First-principles data

one Ni atom on free-standing pristine monolayer 1T-HfSe2, where it lands, in a periodic sheet of 48 atoms / HSE06+rVV10 on r2SCAN+rVV10 geometries / highest occupied eigenvalue aligned to the electrostatic vacuum potential on the atom's side: -5.93 eV / LUMO level, with the atom-side vacuum level as zero: -4.84 eV
one Mg atom on free-standing monolayer 1H-MoSe2 with one Se vacancy in the upper face, where it lands from above, in a periodic sheet of 80 atoms / r2SCAN+rVV10 / highest occupied eigenvalue aligned to the electrostatic vacuum potential on the atom's side: -4.99 eV / LUMO level, with the atom-side vacuum level as zero: -4.09 eV
one Al atom on defect-free freestanding single-layer 1T-HfS$_2$, adsorbed state, 48-atom supercell of the sheet / r2SCAN+rVV10 (remark: the spin state depends on the k-mesh) / highest occupied eigenvalue aligned to the electrostatic vacuum potential on the atom's side: -5.00 eV / LUMO level, with the atom-side vacuum level as zero: -4.93 eV
one Mo atom on free-standing monolayer 1H-MoS2 with two S vacancies, one in each face and as close as they can be, at 2% biaxial tension, where it lands, in a periodic sheet of 79 atoms / HSE06+rVV10 on r2SCAN+rVV10 geometries / highest occupied eigenvalue aligned to the electrostatic vacuum potential on the atom's side: -5.81 eV / LUMO level, with the atom-side vacuum level as zero: -4.68 eV
K adatom on a free-standing 1H-WSe$_2$ monolayer containing a single top-layer Se vacancy, adsorbed state reached from the upper face, periodic substrate layer of 80 atoms / HSE06+rVV10 on r2SCAN+rVV10 geometries / highest occupied eigenvalue aligned to the electrostatic vacuum potential on the atom's side: -4.29 eV / LUMO level, with the atom-side vacuum level as zero: -3.19 eV
single Sn atom on Se-deficient freestanding monolayer GaSe, one Se atom removed from the top surface, adsorbed state reached from the upper face, periodic substrate layer of 63 atoms / HSE06+rVV10 on r2SCAN+rVV10 geometries / highest occupied eigenvalue aligned to the electrostatic vacuum potential on the atom's side: -5.75 eV / LUMO level, with the atom-side vacuum level as zero: -4.62 eV
Cu adatom on a free-standing 1H-WS$_2$ monolayer containing a single top-layer S vacancy, adsorbed state reached from the upper face, periodic substrate layer of 80 atoms / r2SCAN+rVV10 / highest occupied eigenvalue aligned to the electrostatic vacuum potential on the atom's side: -4.84 eV / LUMO level, with the atom-side vacuum level as zero: -4.45 eV
single Au atom on free-standing ML 1H-WSe$_2$ with one empty Se column, adsorbed state, 79-atom supercell of the sheet / HSE06+rVV10 on r2SCAN+rVV10 geometries / highest occupied eigenvalue aligned to the electrostatic vacuum potential on the atom's side: -4.72 eV / LUMO level, with the atom-side vacuum level as zero: -3.84 eV
one Ni atom on free-standing monolayer 1H-MoSe2 with a vacancy of one Mo and three of its Se neighbours (cut from the upper face), where it lands from above, in a periodic sheet of 77 atoms / r2SCAN+rVV10 / highest occupied eigenvalue aligned to the electrostatic vacuum potential on the atom's side: -5.29 eV / LUMO level, with the atom-side vacuum level as zero: -4.86 eV
Ga adatom on a free-standing 1T-ZrS$_2$ monolayer containing a single top-layer S vacancy, adsorbed state reached from the upper face, periodic substrate layer of 47 atoms / HSE06+rVV10 on r2SCAN+rVV10 geometries (remark: the spin state depends on the k-mesh) / highest occupied eigenvalue aligned to the electrostatic vacuum potential on the atom's side: -5.22 eV / LUMO level, with the atom-side vacuum level as zero: -4.96 eV
In adatom on a free-standing 1H-MoS$_2$ monolayer containing a single top-layer S vacancy, adsorbed state reached from the upper face, periodic substrate layer of 80 atoms / r2SCAN+rVV10 / highest occupied eigenvalue aligned to the electrostatic vacuum potential on the atom's side: -5.26 eV / LUMO level, with the atom-side vacuum level as zero: -4.73 eV
single Cu adatom on a free-standing h-BN monolayer containing a divacancy, adsorbed state, 70-atom supercell of the sheet / HSE06+rVV10 on r2SCAN+rVV10 geometries / highest occupied eigenvalue aligned to the electrostatic vacuum potential on the atom's side: -6.44 eV / LUMO level, with the atom-side vacuum level as zero: -4.58 eV
Pd single atom on defective free-standing 1H-MoSe$_2$ monolayer with a seven-atom vacancy (1 Mo + its 6 Se neighbours), adsorbed state, 74-atom supercell of the sheet / HSE06+rVV10 on r2SCAN+rVV10 geometries / highest occupied eigenvalue aligned to the electrostatic vacuum potential on the atom's side: -5.65 eV / LUMO level, with the atom-side vacuum level as zero: -4.92 eV
isolated Pt atom on substrate-free single-layer h-BN with a 21.8° misorientation tilt boundary of pentagons and heptagons having homonuclear B-B bonds, adsorbed state reached from the upper face, periodic substrate layer of 96 atoms / r2SCAN+rVV10 (remark: the cell has a second, opposite boundary) / highest occupied eigenvalue aligned to the electrostatic vacuum potential on the atom's side: -5.25 eV / LUMO level, with the atom-side vacuum level as zero: -2.52 eV
one Na atom on free-standing monolayer 1H-WSe2 with two Se vacancies, one in each face and as close as they can be, where it lands, in a periodic sheet of 79 atoms / r2SCAN+rVV10 / highest occupied eigenvalue aligned to the electrostatic vacuum potential on the atom's side: -4.19 eV / LUMO level, with the atom-side vacuum level as zero: -3.75 eV
Pt single atom on defective free-standing 1H-WSe$_2$ monolayer with a seven-atom vacancy (1 W + its 6 Se neighbours), adsorbed state, 74-atom supercell of the sheet / HSE06+rVV10 on r2SCAN+rVV10 geometries / highest occupied eigenvalue aligned to the electrostatic vacuum potential on the atom's side: -5.55 eV / LUMO level, with the atom-side vacuum level as zero: -4.70 eV
Fe adatom on pristine freestanding monolayer h-BN, adsorbed state, 72-atom supercell of the sheet / HSE06+rVV10 on r2SCAN+rVV10 geometries / highest occupied eigenvalue aligned to the electrostatic vacuum potential on the atom's side: -4.34 eV / LUMO level, with the atom-side vacuum level as zero: -1.95 eV
isolated lead atom on a free-standing hexagonal BN monolayer with a single boron vacancy, adsorbed state, 71-atom supercell of the sheet / r2SCAN+rVV10 / highest occupied eigenvalue aligned to the electrostatic vacuum potential on the atom's side: -5.34 eV / LUMO level, with the atom-side vacuum level as zero: -4.95 eV
free-standing pristine hexagonal bilayer SiO2 / HSE06+rVV10 on r2SCAN+rVV10 geometries / ε$_{HOMO}$ relative to E$_{vac}$: -9.31 eV / ε$_{LUMO}$ relative to E$_{vac}$: -2.25 eV
one V atom on free-standing pristine monolayer 1T-PtS2, where it lands, in a periodic sheet of 48 atoms / HSE06+rVV10 on r2SCAN+rVV10 geometries / highest occupied eigenvalue aligned to the electrostatic vacuum potential on the atom's side: -6.33 eV / LUMO level, with the atom-side vacuum level as zero: -5.12 eV
W on free-standing pristine 1L h-BN under +2% biaxial strain (tensile), adsorbed state, 72-atom supercell of the sheet / HSE06+rVV10 on r2SCAN+rVV10 geometries / highest occupied eigenvalue aligned to the electrostatic vacuum potential on the atom's side: -4.31 eV / LUMO level, with the atom-side vacuum level as zero: -2.30 eV
one Pd atom on defect-free freestanding single-layer 1T-HfSe$_2$, adsorbed state, 48-atom supercell of the sheet / r2SCAN+rVV10 / highest occupied eigenvalue aligned to the electrostatic vacuum potential on the atom's side: -5.64 eV / LUMO level, with the atom-side vacuum level as zero: -4.86 eV
one Cr atom on defect-free freestanding single-layer 1H-WS$_2$, adsorbed state, 81-atom supercell of the sheet / HSE06+rVV10 on r2SCAN+rVV10 geometries / highest occupied eigenvalue aligned to the electrostatic vacuum potential on the atom's side: -4.11 eV / LUMO level, with the atom-side vacuum level as zero: -3.73 eV
W adatom on monolayer 1H-MoS$_2$ (free-standing, one S vacancy in the upper face) under 4% biaxial tension, adsorbed state reached from the upper face, periodic substrate layer of 80 atoms / r2SCAN+rVV10 / highest occupied eigenvalue aligned to the electrostatic vacuum potential on the atom's side: -5.72 eV / LUMO level, with the atom-side vacuum level as zero: -5.10 eV